We ran HSE06 at r2SCAN's lattice on an O interstitial in hexagonal lanthanum oxide (q = 0 e, O site (CN = 6), 1̄ (Ci) site symmetry, approximately C2h) and found that its O–O bond length at the defect is 1.430 Å.

When Zn diffusion by exchange with a vacancy in zirconium carbide (No. 225) (on the C sublattice, in a pair with one C vacancy) is calculated with optB86b-vdW on r2SCAN geometries (remark: not checked against measurements; activation energies built on it missed their lab check), the migration energy for three-dimensional diffusion is 3.28 eV and the highest transition-state energy among the impurity hops, referenced to the ground-state impurity–vacancy complex is 1.88 eV.

When the aqueous cleavage of the Si-O bond of Si(OSiH3)3-OH (a cluster model of SiO2) by OH⁻ with N(CH3)4⁺ (explicit solvation by 3 extra waters, 1 molar etchant in preassociated form, associative channel) is calculated with ωB97M-V/SMD//B3LYP-D4 (remark: this method missed its lab check), the Gibbs free energy of association of the separated reactants into the reactant complex at 25 °C is -25.5 kJ mol⁻¹, the relative Gibbs energy of TS1 (Si-O bond forming and H transfer, 25 °C, separated reactants taken as zero) is 39.0 kJ mol⁻¹, the Gibbs energy of the addition intermediate at 25 °C measured from the isolated reactants is -12.0 kJ mol⁻¹, the Gibbs free energy ΔG at 25 °C of the second transition state, in which the Si–O bond breaks and H is transferred, referenced to infinitely separated reactants is 37.1 kJ mol⁻¹ and the product-complex free energy at 25 °C, referenced to the free reactants is -26.4 kJ mol⁻¹.

We ran r2SCAN meta-GGA on Sn segregant at the coincidence interface between Rh(111) and β-Si3N4(0001) (lowest-energy site, one solute atom per 1.56 nm², 25:3 surface unit cell match, twist angle 30°, Si3N4 strain 2% and 2%) (remark: an idealized interface, with no sites tried inside the Si3N4) and found that its smallest Sn-Rh spacing around the Sn solute is 2.56 Å, its smallest Sn-N spacing around the Sn solute is 3.19 Å, its Q_Bader(Sn solute) is 0.90 e and its Voronoi cell volume of the Sn solute is 15.8 Å^3.

We ran r2SCAN meta-GGA on a pair made of a Zr vacancy defect and a W-on-Hf substitution in ordered Hf0.5Zr0.5O2 (No. 7) (0 charge state, polar o-phase, Hf and Zr ordered on alternate (001) planes) and found that its avg. Bader charge (2 O sites, 3.1 Å from defect center) is -1.25 e, its Bader atomic charge at a single Zr site (distance to defect centre: 3.1 Å) is 2.63 e, its Bader atomic charge at a single O site (distance to defect centre: 3.6 Å) is -1.26 e, its Bader atomic charge at a single O site (distance to defect centre: 3.7 Å) is -1.31 e, its Bader atomic charge at a single Hf site (distance to defect centre: 3.8 Å) is 2.66 e and its Bader atomic charge at a single O site (distance to defect centre: 3.9 Å) is -1.31 e.

We ran r2SCAN meta-GGA on a Ga atom (bonded to 4 O; 3.13 Å from the defect) at an O vacancy holding two H (charge 0; as two H on metals; the missing O was bonded to 2 Ga and 1 Zn; nearest metals Ga at 1.7 Å, Ga at 1.9 Å, Zn at 2.0 Å, Zn at 3.0 Å and Ga at 3.1 Å) in a-GaZnO (Ga:Zn = 2:1) (remark: not checked against measurements; a learned potential made the glass; with the core hole its sign may differ) and found that its initial-state Ga 1s core-level shift (CLS) from the mean Ga binding energy in the defect-free film is -0.16 eV and its initial-state ΔBE(Ga 1s) vs. the same atom without the defect is 0.04 eV.

We ran r2SCAN on HSE06 geometries on a pair made of a Zr-on-Hf substitution and a C-on-O substitution in monoclinic hafnium oxide (charge -1, spin 1/2, on the O site with 4 Hf at a mean 2.20 Å, about C1 symmetry, nucleus: Zr with 6 O at 2.06 to 2.30 Å and 1 C at 2.18 Å, part of the defect, 2.18 Å from the atom with the most spin) (remark: this charge is never the stable one; the isotropic part is numerically unsure by about 3 MHz; the isotropic part lacks core polarization; in a test radical the isotropic part was over 25% off the all-electron value) and found that its a_iso(⁹¹Zr) is -39.1 MHz.

When SiH3(NiPr2) adsorbed on Ge(100)-(2×1), with one OH and one H on each dimer, and every OH on the same side of the row (coverage 0.78 per nm², intact) is calculated with r2SCAN+rVV10 (remark: at best metastable, as a reacted form is lower in r2SCAN+rVV10), the shortest O-H···N hydrogen bond length, from surface H to acceptor N is 1.84 Å, the largest Si-N bond length change, adsorbed minus free molecule is 0.029 Å, the largest C-N bond length change, adsorbed minus free molecule is 0.019 Å and the largest Si-H bond length change, adsorbed minus free molecule is -0.013 Å.